Calculated properties

- CaLa3Fe4O12 (Pm), neutral oxygen vacancy (site 1 of 8), 40 atoms per supercell: r²SCAN largest displacement of a host atom 0.135 Å
- BaGaGeH (P3m1), neutral germanium interstitial, 36 atoms per supercell: r²SCAN largest displacement of a host atom 0.969 Å